Simulation summary

Task: estimate the ωB97X-D3(BJ) result for gaseous MoF5(NHtBu)⁻ (doublet, anion of: (tert-butylamido)pentafluoromolybdenum).
Answer: widest F–Mo–N angle 176 deg